SnCeSr2O6 [P21/c] by DFT-r2SCAN => Sn 5p orbital occupancy per atom 0.9, centroid of the occupied Sn 5p PDOS (E_VBM = 0) -3.09 eV, O 2p orbital occupancy per atom 5.0, centroid of the occupied O 2p PDOS (E_VBM = 0) -1.39 eV
Pu3CsF9 [P-6m2] by r2SCAN+U => volume per atom 21.9 Å3/atom
PaScAgS4 [Imma] by DFT-r2SCAN => electron density-of-states effective mass 0.48 m_e, effective conduction band density of states (300 K) 8.3e+18 per cm³, gap to the next-higher conduction band in the same spin channel 0.05 eV, density of states effective mass of holes 20 m_e, effective density of states in the valence band at 300 K 2.3e+21 per cm³, splitting between the top valence band and the next same-spin band 0.00 eV
BaNi(CO3)2 [R-3m] by r2SCAN+U => m_e* (∥ ab) 2.5 m_e